DFT results

Q: What does PBEsol give for platinum incorporated on the palladium sublattice in In7Pd3 [Im-3m] (1 in 12)?
A: The substitution energy is -0.09 eV.

Q: What does HSE06 give for zinc incorporated on the aluminum sublattice (site 1 of 2) in Al3Ba2 [P-1] (1 in 18)?
A: The substitution energy is 0.11 eV.